Computed values

Within r²SCAN, an O atom (of a hydroxyl; neighbours Ga at 2.08 Å (which has 6 O), Zn at 2.08 Å (3 O), Ga at 2.18 Å (5 O); H at 0.997 Å; 1.0 Å from the defect) at interstitial H (charge -1; as a hydroxyl; nearest metals Zn at 2.2 Å, Ga at 2.6 Å, Ga at 2.7 Å, Ga at 2.8 Å and Ga at 2.9 Å) in amorphous Ga-Zn oxide (Ga:Zn = 5:1) (remark: not checked against measurements; a learned potential made the glass; metals trap two of the electrons; includes a lasting rearrangement of the glass; without the cell's charged background, about 0.2 eV higher per unit of positive charge; with the core hole its sign may differ) is found to have an O 1s XPS binding energy shift (initial-state approximation) referenced to the mean of all O sites in the defect-free film of 0.16 eV and an initial-state contribution to the O 1s binding energy shift, referenced to the same atom with no defect present of 0.48 eV. Within r²SCAN, an O atom (bonded to 1 In and 2 Ga; 3.45 Å from the defect) at an O vacancy (charge +2; the missing O was bonded to 3 In and 1 Ga; nearest metals In at 2.3 Å, In at 2.4 Å, Ga at 2.4 Å, In at 2.5 Å and Ga at 3.7 Å) in amorphous In-Ga-Zn oxide (In:Ga:Zn = 3:2:1) (remark: not checked against measurements; a learned potential made the glass; without the cell's charged background, about 0.2 eV higher per unit of positive charge; with the core hole its sign may differ) is found to have an O 1s XPS binding energy shift (initial-state approximation) referenced to the mean of all O sites in the defect-free film of -1.07 eV and an initial-state contribution to the O 1s binding energy shift, referenced to the same atom with no defect present of -0.48 eV. An O atom (bonded to 2 In and 1 Zn; 3.90 Å from the defect) at an O vacancy with one H 2.6 Å away (charge -1; as H on metal; the missing O was bonded to 2 In and 1 Zn; the metals nearest to the vacant site are Zn at 1.7 Å, In at 1.7 Å, In at 1.9 Å, In at 3.2 Å and Zn at 3.7 Å) in amorphous oxide of In and Zn in the atomic ratio 1:2 was studied in r²SCAN (remark: not checked against measurements; a learned potential made the glass; metals trap two of the electrons, and in HSE06 such forms are almost never as stable as charge +1; without the cell's charged background, about 0.2 eV higher per unit of positive charge; with the core hole its sign may differ), where its O 1s XPS binding energy shift (initial-state approximation) referenced to the mean of all O sites in the defect-free film equals -0.29 eV and its initial-state contribution to the O 1s binding energy shift, referenced to the same atom with no defect present equals 0.19 eV. Within r²SCAN, an O atom (bonded to 1 In and 2 Ga; to 2 In and 2 Ga without the defect; 3.22 Å from the defect) at interstitial H (charge +1; as a hydroxyl; nearest metals Ga at 2.3 Å, Ga at 2.4 Å, In at 2.8 Å, Ga at 2.9 Å and In at 3.0 Å) in amorphous InGaZnO_x (In/Ga/Zn molar ratio 1/2/1) (remark: not checked against measurements; a learned potential made the glass; includes a lasting rearrangement of the glass; without the cell's charged background, about 0.2 eV higher per unit of positive charge; with the core hole its sign may differ) is found to have an O 1s XPS binding energy shift (initial-state approximation) referenced to the mean of all O sites in the defect-free film of 0.54 eV and an initial-state contribution to the O 1s binding energy shift, referenced to the same atom with no defect present of -0.13 eV. An O atom (bonded to 1 In and 2 Ga; 2.38 Å from the defect) at an O vacancy holding one H (charge +1; as H on metal; the missing O was bonded to 4 Ga; nearest metals Ga at 1.9 Å, Ga at 2.1 Å, Ga at 2.5 Å, Ga at 2.7 Å and Ga at 3.0 Å) in amorphous In-Ga oxide (In:Ga = 1:5) was studied in r²SCAN (remark: not checked against measurements; a learned potential made the glass; the structure isn't a minimum in HSE06; includes a lasting rearrangement of the glass; without the cell's charged background, about 0.2 eV higher per unit of positive charge; with the core hole its sign may differ), where its O 1s XPS binding energy shift (initial-state approximation) referenced to the mean of all O sites in the defect-free film equals -0.09 eV and its initial-state contribution to the O 1s binding energy shift, referenced to the same atom with no defect present equals 0.19 eV. Within r²SCAN, an O atom (bonded to 1 In and 2 Zn; 2.63 Å from the defect) at interstitial H (charge +1; as a hydroxyl; nearest metals Ga at 2.2 Å, Zn at 2.4 Å, Zn at 2.6 Å, Ga at 2.9 Å and In at 2.9 Å) in amorphous In-Ga-Zn oxide (In:Ga:Zn = 2:1:3) (remark: not checked against measurements; a learned potential made the glass; without the cell's charged background, about 0.2 eV higher per unit of positive charge; with the core hole its sign may differ) is found to have an O 1s XPS binding energy shift (initial-state approximation) referenced to the mean of all O sites in the defect-free film of -0.33 eV and an initial-state contribution to the O 1s binding energy shift, referenced to the same atom with no defect present of 0.07 eV. Within r²SCAN, an O atom (bonded to 1 In and 3 Ga; 2.62 Å from the defect) at interstitial H (charge +1; as a hydroxyl; nearest metals Ga at 2.3 Å, In at 2.4 Å, In at 2.6 Å, Ga at 2.7 Å and In at 2.9 Å) in amorphous oxide of In and Ga in the atomic ratio 1:2 (remark: not checked against measurements; a learned potential made the glass; without the cell's charged background, about 0.2 eV higher per unit of positive charge; with the core hole its sign may differ) is found to have an O 1s XPS binding energy shift (initial-state approximation) referenced to the mean of all O sites in the defect-free film of 0.34 eV and an initial-state contribution to the O 1s binding energy shift, referenced to the same atom with no defect present of 0.22 eV. An O atom (bonded to 3 Ga; 3.04 Å from the defect) at an O vacancy with one H 2.1 Å away (charge -1; as H on metal; the missing O was bonded to 3 Ga; the metals nearest to the vacant site are Ga at 1.4 Å, Ga at 1.6 Å, Ga at 2.2 Å, Ga at 3.2 Å and Ga at 3.6 Å) in amorphous Ga2O3 was studied in r²SCAN (remark: not checked against measurements; a learned potential made the glass; metals trap two of the electrons; without the cell's charged background, about 0.2 eV higher per unit of positive charge; with the core hole its sign may differ), where its O 1s XPS binding energy shift (initial-state approximation) referenced to the mean of all O sites in the defect-free film equals -0.49 eV and its initial-state contribution to the O 1s binding energy shift, referenced to the same atom with no defect present equals -0.35 eV.